* Be4TeSe3 in P-43m: r2SCAN meta-GGA G-modulus 52 GPa, Young's modulus E 127 GPa
* In11Co5 in P2/m, double counting: fixed, bands: r2scan, kelvin: 600: r2SCAN+DMFT at 600 K with a fixed double counting (remark: with mostly assumed scattering) thermoelectric power factor S²σ of the paramagnetic phase at 600 K from DMFT 12.4 μW/(cm K²), paramagnetic DMFT electronic thermal conductivity at 600 K 6.2 W/(m K)
* Li2VO2F (lithium vanadium oxyfluoride) in P-3m1: r2SCAN+U crystallographic density Dx 3.69 g/cm3, E_compound − E_competing phases 4 meV/atom
* AlCo3Fe2 in P-3m1: phonons alone in PBEsol, with the spins held in order, at 300 K phonon-limited electrical resistivity at room temperature 5.06 μΩ cm, phonon-limited electron mean free path at room temperature 27.8 nm
* SrB5C in P4mm: r2SCAN meta-GGA formation energy from the elements -0.3 eV/atom
* Al3Hf2(001) surface in Fdd2: r2SCAN meta-GGA surface energy 2.2 J/m^2
* In5AuTe8 in P-42m, temperature: 600, bands: hse06, carriers: holes, doping: 19: AMSET without the carriers' screening of phonons (r2SCAN's bands fitted to HSE06's, with spin-orbit coupling) μh (AMSET, 600 K) 22 cm²/Vs, AMSET hole mobility along the second-best axis at 600 K 26 cm²/Vs, POP share of the total hole scattering rate at 600 K (pure crystal) 89 %, polar optical phonon scattering rate of holes in the pure crystal at 600 K 106.9 per ps, μp from AMSET at 600 K and 10¹⁹ holes/cm³ 18 cm²/Vs, AMSET electrical conductivity at 600 K for a hole concentration of 10¹⁹ cm⁻³ 28 S/cm
* MgGeN2 (magnesium germanium nitride) in I-42d: r2SCAN, from the elastic constants vL (polycrystal) 7.95 km s⁻¹, polycrystalline transverse sound velocity 4.44 km s⁻¹, ΘD (elastic) 637 K
* Bi2MoTe2 in R-3m: r2SCAN+rVV10 crystallographic density Dx 8.30 g/cm3, E_compound − E_competing phases 180 meV/atom, cohesive energy 3.24 eV/atom, electronic DOS g(EF) 0.426 per eV per atom
* ZnCuAsO4 in Pnma: r2SCAN+U calculated VBM–CBM gap 0.7 eV
* BiScO3 (bismuth scandate) in R3c: HSE06 hybrid DFT calculated smallest direct band-gap energy Eg,dir 4.30 eV
* VCuLi2S4 in I-42m: r2SCAN meta-GGA G-modulus 15 GPa, Young's modulus E 40 GPa